Computed values

* Al3Ag2 (space group P1): r²SCAN hyperbolic window width 0.00 eV, interband ε2 averaged over 800–2500 nm 63
* Bi2Sc2Sr2S (space group I4/mmm): r²SCAN+rVV10 abs(m_spin) on Sc (SOC) 0.34 Bohr magnetons, net spin moment with SOC 1.60 μB per formula unit
* half-Heusler NiTiSi: r²SCAN average net Bader charge per Ti atom 1.48 e, average net Bader charge per Ni atom -1.13 e, average net Bader charge per Si atom -0.35 e
* Bi5Pt2Ba4 (space group P2/m): r²SCAN+rVV10 average QTAIM atomic volume of Ba 28.7 Å³, average QTAIM atomic volume of Pt 30.3 Å³, average QTAIM atomic volume of Bi 40.1 Å³
* BaLiSb (space group P63/mmc): r²SCAN+rVV10 effective mass of electrons 0.40 mₑ
* IrRhZr (space group P63/mmc): r²SCAN average volume per atom 16.1 Å³ per atom
* Zr2YbF11 (space group Ibam): r²SCAN fluorine 2p occupation number per atom 5.5, mean energy of the filled fluorine 2p states measured from the valence band edge -2.76 eV
* ZrNa8Si6O18 (space group R-3m): r²SCAN electron eff. mass (ab plane) 0.57 mₑ, electron effective mass me* along the c direction 0.50 mₑ
* KCuThSe3 (space group Cmcm): r²SCAN+rVV10 average QTAIM atomic volume of K 21.2 Å³, average QTAIM atomic volume of Cu 15.1 Å³, average QTAIM atomic volume of Th 21.4 Å³, average QTAIM atomic volume of Se 35.0 Å³
* Ir3Mo (space group Pmmn): r²SCAN Fermi-level DOS including spin-orbit effects 0.63 per eV per atom
* Al7Cr (space group Fm-3m): r²SCAN DOS at EF 0.39 per eV per atom
* MgSr2N2 (space group Ibam): r²SCAN distance between the nearest magnesium and nitrogen atoms 2.16 Å, distance between the nearest strontium and nitrogen atoms 2.56 Å
* TlCsSb (space group P-1): r²SCAN+rVV10 solar absorptance of an opaque sample 64 %, visible transmittance T_vis at a film thickness of 10 nm 45 %, hyperbolic window width 0.00 eV, interband ε2 averaged over 800–2500 nm 7.2
* OsCo2Cr (space group Cmcm): r²SCAN chromium electric field gradient (Vzz) -0.94 ×10²¹ V/m², EFG asymmetry parameter η at the Cr site 0.80, absolute value of eQV_zz/h at the chromium nucleus 3.43 MHz, frequency of the uppermost Cr NQR line 1.89 MHz, cobalt electric field gradient (Vzz) 1.13 ×10²¹ V/m², EFG asymmetry parameter η at the Co site 0.56
* Al11Ga (space group P6/mmm): r²SCAN average net Bader charge per Ga atom -0.25 e, average net Bader charge per Al atom 0.02 e
* ZnNi2 (space group Pnma): r²SCAN DOS at EF 0.53 per eV per atom